Computed values

compound & symmetry & case & functional & remark & result & expt. \\
\hline
MoWS2Se2 & P3m1 & Te incorporated on the S sublattice (next to 3 W), 1 of 8 replaced & PET-MAD-S 1.6+D3(BJ) (machine-learned potential) & - & substitution energy 1.45 eV & - \\
potassium trichlorocadmate (KCdCl3) & Pnma & (0 1 0) facet, 8.1 Å slab & PET-OMAD-S (machine-learned potential) & - & E_surf 0.23 J/m^2 & - \\
Ta2Mo2AsP3 & Cm & - & rev-vdW-DF2 & - & density of electronic states g(E) within roughly 0.2 eV on either side of the Fermi level 0.310 states/eV per atom & - \\
NbSn3S8 & P-3m1 & sheet, 1 layer & PBE+D3(BJ) & - & avg. NN distance r_NN 2.529 Å; vertical distance between the top and bottom atoms 2.985 Å; lattice constant a 7.303 Å & - \\
cadmium(II) sulfide (CdS) & R3m & In incorporated on the Cd sublattice, -0.75% biaxial strain in the (111) plane, 1/16 doping & DFT (PBEsol) & - & computed width of the largest electronic gap close to E_F 0.893 eV; computed highest occupied to lowest unoccupied eigenvalue gap 0.000 eV & undoped CdS (P63mc): band gap = 2.4 eV (bulk) \\
Ti2WMoS8 & Pmm2 & - & vdW-DF-cx & doubtful: it includes the strain energy of another functional's geometry & E_form -1.12 eV atom⁻¹ & - \\
Zn5CdO6 & R3 & neutral Zn-site vacancy (site 3 of 3), 24-atom supercell & DFT (PBEsol) & doubtful: the moment doesn't fit the electron count, so bands are partly filled on this k-mesh & net spin magnetisation per cell 1.201 μB; highest spin magnetic moment among all atomic sites 0.266 μB & - \\
Ga4PAs3 & Cm & (0 1 0) facet, 10.1 Å slab & DFT (PBE) & - & E_surf 0.60 J/m^2 & - \\
CsHClF & Ima2 & S incorporated on the Cl sublattice, 1 of 8 replaced & DFT-LDA & doubtful: it includes the strain energy of another functional's geometry & substitution energy 3.30 eV & - \\
In4N3P & P-43m & neutral P interstitial, 32-atom supercell & r2SCAN meta-GGA & doubtful & net spin magnetisation per cell 0.417 μB; highest spin magnetic moment among all atomic sites 0.026 μB & - \\
NiIrSi2 & Pmc21 & (0 1 0) facet, 12.0 Å slab & r2SCAN meta-GGA & doubtful: it includes the strain energy of another functional's geometry & E_surf 2.84 J/m^2 & - \\
In2Cu3Ag3 & Pmm2 & - & PET-OMat-S (machine-learned potential) & doubtful: it relaxed to a cell whose proportions differ from the given one's by over 8% & V/N 18.0 Å3/atom & - \\
GaAl3As3Bi & R3m & Zn incorporated on the Ga sublattice, 1 of 4 replaced & DFT (PBEsol) & - & substitution energy 0.09 eV & - \\
NbWSe3Te & P3m1 & - & rSCAN & - & density of electronic states g(E) within roughly 0.4 eV on either side of the Fermi level 0.434 states/eV per atom & - \\
CsCl-type FeCo & - & (1 1 0) facet, 10.1 Å slab & DFT (PBE) & - & E_surf 2.31 J/m^2 & - \\
ZrO2 & Pca21 & (100) surface, 10.5 Å film & PBE0@PBE & - & computed band-gap energy 6.19 eV & ZrO2 (phase not stated): band gap = 5.8 eV (gate oxide) \\